Calculated properties

hydroxylated anatase TiO$_{2}$(001) with 4.7×10¹⁴ cm⁻² terminal OH groups, reaction O-H* + ZrCl4 → O-ZrCl3* + HCl (first ligand exchange), 1.28 nm² cell by HSE06-D3(BJ)//r²SCAN+rVV10 (remark: not checked against measurements) → energy of adsorption before reaction, with negative values for bound states -1.55 eV, reaction energy from separated reactants to separated products -0.83 eV, E$_{rxn}$ at the most stable site found (separated products vs. separated reactants) -0.97 eV
an O vacancy with 2 N in place of 2 O beside it near the interface of monoclinic HfO2(001) on amorphous SiO2, 0.2 Å into the monoclinic HfO2 from interface 1 by TASK (remark: one site in one model; a metastable level in HSE06; the defect moves or rebonds away from this site; includes a wider rearrangement of the stack; the same calculation in HSE06 missed its lab check) → E(+1/0) − E$_{v}$, m-HfO$_{2}$ 1.83 eV, E(0/-1) − E$_{v}$, m-HfO$_{2}$ 4.96 eV, E(-1/-2) − E$_{v}$, m-HfO$_{2}$ 3.82 eV
the gas-phase protolysis RuCl2(CO)3 + CH3OH → Ru(CH3O)Cl(CO)3 + HCl by CCSD(T)//ωB97X-D3(BJ) (ωB97X-V for some structures) (remark: the same calculation in ωB97M-V missed its lab check on activation energies; the saddle lies below the separated products; its basis overbinds saddles with such heavy atoms, so the barrier is probably too low) → 298 K activation enthalpy for the singlet channel measured from the separated-reactant asymptote 13.3 kJ/mol
MoCp2Cl2 adsorbed on Mo(110) precovered with 14.3 Al per nm², 1.75 nm² cell by rev-vdW-DF2 → total net Bader charge summed over the adsorbate atoms -0.75 e, work function shift upon adsorption -1.38 eV, top harmonic vibrational frequency of the adsorbed species 3165 cm⁻¹
substitutional Ni replacing one Si atom at a depth of 5.1 Å beneath the Si-terminated C49-TiSi$_{2}$(021) surface, axes a < c < b by BEEF-vdW on rescaled rev-vdW-DF2 geometries (remark: the same calculation in rev-vdW-DF2 missed its lab check on pure metals; the real surface would probably be partly covered by its own adatoms) → substitution energy relative to bulk Si and ferromagnetic bulk Ni 0.14 eV
oxidative addition (OA) saddle point of the gas-phase reaction W(CO)$_{5}$ + H$_{2}$S → WH(SH)(CO)$_{5}$, singlet path by ωB97X-D3(BJ) → d(S–H) of the breaking bond 1.90 Å, Mayer bond order (MBO) of the S–H bond being broken 0.24, incipient W–S bond distance 2.56 Å, MBO of the forming W–S bond 0.75, incipient W–H bond distance 1.75 Å, MBO of the forming W–H bond 0.55
adsorbed SiH$_{3}$N(CH$_{3}$)$_{2}$ splitting into adsorbed N(CH$_{3}$)$_{2}$ and adsorbed SiH$_{3}$ on the Si-terminated (10-12) facet of NbSi$_{2}$, precovered with 7.8 CH$_{3}$ nm⁻², 1.53 nm² cell by harmonic transition-state theory on r²SCAN+rVV10//rev-vdW-DF2 (remark: the same calculation in rev-vdW-DF2 missed its lab check on clean surfaces' barriers; the saddle has no imaginary mode on a rigid slab; the surface itself rearranges; the layer rearranges into a higher form than its reference, and a lower one may exist; may include a further rebuilding of the surface; may be too fast, as any rise to the separated fragments isn't counted) → log10 of the reactive sticking coefficient at 300 °C, neglecting site blocking by the layer -17.2
one helium atom introduced into the amorphous Ti$_{42}$Si$_{8}$N$_{50}$ structure, mean over cells, most stable site half filled in equilibrium with ideal He gas by PBEsol on rescaled r²SCAN geometries (remark: not checked against measurements; a cell of the glass isn't fully settled; a most stable site has a host atom moved to another place, and a lower one may have been missed; a learned potential made the glass) → base-10 logarithm of the gas pressure in bar at 25 °C 12.2, base-10 logarithm of the gas pressure in bar at 100 °C 10.9, base-10 logarithm of the gas pressure in bar at 400 °C 8.4
SiH$_{2}$OCH(CH$_{3}$)$_{2}$* dissociation into CH$_{3}$CH(CH$_{3}$)O* and SiH$_{2}$* on the Si/Ti-terminated Ti$_{5}$Si$_{3}$(0001) surface by optB88-vdW//rev-vdW-DF2 (remark: the same calculation in rev-vdW-DF2 missed its lab check; the program warned about an electronic state; the barrier may be too low, as DFT didn't follow the whole path) → activation energy from the adsorbed reactant 0.49 eV
CH3 adsorbed on Rh(111) precovered with 11.9 O per nm², 1.01 nm² cell by rev-vdW-DF2 → closest C(ads)–Rh(surf) contact 2.10 Å, d_C–H of the adsorbed species 1.10 Å
amorphous In-Zn mixed oxide with a molar In-to-Zn ratio of 2:1, O atom (bonded to 3 In and 1 Zn; 2.74 Å from the defect) at interstitial H (charge +1; as a hydroxyl; nearest metals Zn at 2.4 Å, In at 2.5 Å, In at 2.6 Å, In at 2.7 Å and Zn at 2.8 Å) by r2SCAN (remark: not checked against measurements; a learned potential made the glass; without the cell's charged background, about 0.2 eV higher per unit of positive charge; with the core hole its sign may differ) → O 1s XPS binding energy shift (initial-state approximation) referenced to the mean of all O sites in the defect-free film -0.20 eV, O 1s binding energy shift in the initial-state approximation, relative to the same atom without the defect 0.12 eV
reaction SiH3CH3* → SiH2CH3* + H* on Si-terminated PtSi(011) (axes b < a < c) precovered with 3.8 CH3 per nm², 1.58 nm² cell by r²SCAN+rVV10//rev-vdW-DF2 (remark: the same calculation in rev-vdW-DF2 missed its lab check on clean surfaces' barriers) → activation energy from the adsorbed reactant 0.40 eV, reverse activation barrier from the separately adsorbed products 1.97 eV, TS energy vs. gas-phase reactant 0.06 eV
m-hafnia, Zr$_\text{Hf}$-Ba$_\text{Hf}$ complex, charge -1, spin 1/2, about C1 symmetry, nucleus: Hf with 7 O at 2.04 to 2.21 Å, 2.16 Å from the atom with the most spin by HSE06 (remark: this charge is never the stable one; the isotropic part lacks core polarization) → A$_{iso}$(¹⁷⁷Hf) -9.49 MHz, ¹⁷⁷Hf anisotropic hyperfine parameter b (A∥ = a + 2b) -0.50 MHz
SiH$_{3}$Cl* → SiH$_{2}$Cl* + H* on the Si-terminated TaSi$_{2}$(10-12) surface with 7.9 CH$_{3}$/nm² preadsorbed, 1.53 nm² cell by harmonic transition-state theory on RPBE//rev-vdW-DF2 (remark: the layer has a lower arrangement that the search missed; the surface itself rearranges; any barrier to entering the layer is left out) → log10 of the reactive sticking coefficient at 300 °C, neglecting site blocking by the layer -12.6
tetragonal MoSi$_{2}$ (molybdenum disilicide) (I4/mmm, tetragonal), (001) cleavage through a layer of substitutional V on Mo sites, C11b structure, 2.44 V per nm² or 1 per 4 primitive cells of the plane, neutral cell, cut between atomic planes 1.33 Å apart, with Si outermost on both sides, with V in the crystal before cleaving by r2SCAN → partial charge on vanadium from Bader analysis 0.82 e, shortest vanadium-silicon distance 2.579 Å, expansion perpendicular to the sheet -0.01 Å
α-aluminum oxide, Au$_\text{Al}$, charge +1, spin 1/2, about C1 symmetry, nucleus: O with 3 Al at 1.87 to 2.02 Å and 1 Au at 1.98 Å, 1.98 Å from the atom with the most spin by HSE06 → ¹⁷O principal hyperfine coupling constant (smallest in magnitude) -6.49 MHz, ¹⁷O A-tensor eigenvalue of intermediate magnitude -6.54 MHz, ¹⁷O principal hyperfine coupling constant (largest in magnitude) -23.6 MHz, core spin-polarisation contribution to A$_{iso}$(¹⁷O) 4.00 MHz
oxidation of the Ge–Ge bond in the germanium cluster model Ge(OH)$_{2}$F–GeH$_{3}$ by peracetic acid in aqueous solution, 3 further explicit waters, etchant at 1 mol/L, multistep oxidation by PBE0-D3(BJ)/SMD//B3LYP-D4 (remark: this method missed its lab check) → ΔG$_{PC}$ relative to isolated reactants (T = 25 °C) -338.4 kJ/mol
GeH(OH)$_{2}$-SiH$_{3}$ + HF$_{2}$⁻ + NH$_{4}$⁺ reaction (aqueous, Ge-Si cleavage, SiGe cluster model), 3 further explicit waters, etchant at 1 mol/L, its parts already together, associative path by r²SCAN-D4/SMD//B3LYP-D4 (remark: this method missed its lab check) → Gibbs energy change ΔG for forming the prereaction complex from the separated reactants at 25 °C 7.2 kJ/mol, ΔG(INT1, adduct) at 25 °C relative to separated reactants 29.8 kJ/mol, ΔG(isolated reactants → transition state 2) for cleavage of the Ge–Si bond at 25 °C 142.8 kJ/mol, Gibbs free energy of the second intermediate (bond cleaved, new group on the central atom) relative to the separated reactants at 25 °C 128.8 kJ/mol, Gibbs free energy change at 25 °C from the separated reactants to the third transition state (2 H transfers) 121.9 kJ/mol, ΔG$_{PC}$ relative to isolated reactants (T = 25 °C) -29.2 kJ/mol
Nb4 cluster adsorbed on graphene, lowest form found, unreacted with the surface by rev-vdW-DF2 (remark: the same calculation in r2SCAN+rVV10 missed its lab check) → average adatom–adatom binding energy per atom of the cluster, isolated-adatom reference (positive = attractive) 2.78 eV, energy required to detach a single atom from the cluster onto the bare surface as an isolated adatom 3.49 eV, formation energy per atom with respect to bulk metal 2.90 eV, energy required to break up into separate 2- and 2-atom clusters on the surface 4.74 eV
an isolated pair of neutral Tc and Re atoms, lowest electronic state found, positive if the Re end is positive by scalar-relativistic r²SCAN → dipole moment μ at an interatomic distance of 1.4 Å -0.42 D, dipole moment μ at an interatomic distance of 1.5 Å -0.29 D, dipole moment μ at an interatomic distance of 1.6 Å -0.40 D, dipole moment μ at an interatomic distance of 1.8 Å -0.78 D, dipole moment μ at an interatomic distance of 2 Å -0.20 D
Si dangling bond back-bonded to three Si atoms near the HfO$_{2}$/Si(001) interface, 0.7 Å into the Si from interface 2, the lower (001) face of Si against HfO2, total charge 0, reaction: Si-Cl + H2O → Si-OH + HCl by r2SCAN (remark: one path at one site in one model; an end point may not be fully relaxed; not checked against measurements) → E(initial) w.r.t. isolated passivated site (q = 0) + gas-phase H$_{2}$O 0.38 eV
zinc-blende GaAs (F-43m), C on As's site next to interstitial Li, in its lowest form at each charge by DD-r²SCAN → relaxation volume in charge state 0 -19.0 Å³, slope of the defect formation energy versus biaxial strain in the (001) plane (tensile positive) for charge state 0 102 meV/%, strain sensitivity of the defect formation energy under [110] uniaxial tensile stress, signed minimum over orientations (q = 0) 47 meV/%, strain sensitivity of the defect formation energy under [110] uniaxial tensile stress, signed maximum over orientations (q = 0) 53 meV/%
cubic CoAl (cobalt aluminide) (Pm-3m, cubic), under a constant hydrostatic pressure of 4 GPa, in tension along [100], other stresses relaxed, stress and strain counted from the hydrostatic state by r2SCAN (remark: run without spin, though a magnetic state lies lower at the highest stress; past the first instability in r2SCAN) → σ$_{true}$ (tension, ε = 57.5%) 51.8 GPa, σ$_{true}$ (tension, ε = 60%) 52.4 GPa, σ$_{true}$ (tension, ε = 62.5%) 52.7 GPa, σ$_{true}$ (tension, ε = 65%) 52.7 GPa, σ$_{true}$ (tension, ε = 67.5%) 52.4 GPa, σ$_{true}$ (tension, ε = 70%) 51.9 GPa
Ti on the Al site of an amorphous Al$_{2}$O$_{3}$ film stacked between Ru(0001) electrodes, 2.3 Å from the electrode's outer plane at interface 1, at a site bonded to 3 O + 2 Ru, 10.5×10¹³ per cm² by PBEsol (remark: one site in one model) → number of electrons the electrode gains from the defect, from Bader analysis 0.09, Q$_{Bader}$(Ti) 1.78 e
amorphous indium gallium zinc oxide with an atomic ratio of In:Ga:Zn = 3:2:1, In atom (bonded to 4 O; 3.99 Å from the defect) at interstitial H (charge +1; as a hydroxyl; nearest metals Ga at 2.5 Å, In at 2.7 Å, Zn at 2.8 Å, Ga at 3.1 Å and In at 3.1 Å) by r2SCAN (remark: such values missed their lab check, which had only other elements; a learned potential made the glass; includes a lasting rearrangement of the glass) → QCC C_Q for In-115 -141 MHz, electric field gradient asymmetry parameter 0.27
amorphous In-Zn mixed oxide with a molar In-to-Zn ratio of 1:2, H atom (of a hydroxyl; nearest O at 0.987 and 1.78 Å; its O has Zn at 2.00 Å (which has 5 O), In at 2.15 Å (5 O)) at an O vacancy holding two H (charge +2; as one H on metal and a hydroxyl; the missing O was bonded to 2 In and 1 Zn; nearest metals Zn at 1.9 Å, In at 2.0 Å, In at 2.0 Å, In at 3.2 Å and Zn at 3.9 Å) by r2SCAN (remark: such values missed their lab check, which had only other elements; a learned potential made the glass) → electric quadrupole coupling constant C_Q of the ²H nucleus 0.227 MHz, electric field gradient asymmetry parameter 0.01
NiI$_{2}$* → NiI* + I* on the Ni/Si-terminated NiSi(010) surface (lattice parameters b < a < c) by rev-vdW-DF2 (remark: this method missed its lab check) → activation energy from the adsorbed reactant 0.18 eV
amorphous Ga-Zn mixed oxide with a molar Ga-to-Zn ratio of 5:1, Ga atom (with a share of the trapped electrons; neighbours O at 1.85, 1.94, 2.01 and 2.19 Å; nearest metal Ga at 2.49 Å; 1.51 Å from the defect) at an O vacancy (charge 0; the missing O was bonded to 3 Ga; nearest metals Ga at 1.5 Å, Ga at 1.5 Å, Ga at 2.0 Å, Ga at 3.2 Å and Zn at 3.3 Å) by LAK ΔSCF on r²SCAN geometries (remark: not checked against measurements; a learned potential made the glass) → gallium 2p core-level binding energy minus its mean value in the film without defects -0.75 eV
AlN (aluminum nitride), Li$_\text{Al}$-C$_\text{N}$ complex, charge -2, spin 1/2, about C3v symmetry, nucleus: Li with 3 N at 1.99 to 2.00 Å and 1 C at 2.21 Å, part of the defect, 2.21 Å from the atom with the most spin by HSE06 → ⁷Li principal hyperfine coupling constant of smallest magnitude 9.65 MHz, ⁷Li A-tensor eigenvalue with the second-largest absolute value 9.65 MHz, largest-magnitude principal value of the ⁷Li hyperfine tensor 22.5 MHz
amorphous In-Ga oxide (In:Ga = 3:1), In atom (bonded to 7 O at 2.15 to 2.46 Å), defect-free, quenched sample 7 by HSE06 on r²SCAN geometries (remark: such values missed their lab check, which had only other elements; a learned potential made the glass) → QCC C_Q for In-115 156 MHz
a C dangling bond (backed by three Si) near the interface of SiO2 on the polar faces of 4H-SiC (model 2), 0.8 Å into the 4H-SiC from interface 2, the C face, (000-1), of 4H-SiC against SiO2, total charge 0, reaction: C• + H2 → C-H + H by LC-ωPBE (remark: one path at one site in one model; the start is hardly a minimum; the same calculation in HSE06 missed its lab check) → E$_{a}$ (forward) 0.04 eV, total-energy change from initial to final state -0.27 eV
free-standing ZrO$_{2}$ slab (parent phase: polar orthorhombic Pca21, orientation: (011), cation layers: 6), polar axis c, 1×2 cell, with 1 × (O²⁻ added on the positive face and O²⁻ taken off on the negative face) per 76 Å² cell by r²SCAN+rVV10 (remark: not checked against measurements; the bare film is only metastable) → E(film with charges on its faces) − E(bare film), per charge pair -2.186 eV, IE shift vs. bare film (from bulk E$_{v}$, avg. of both faces) -0.25 eV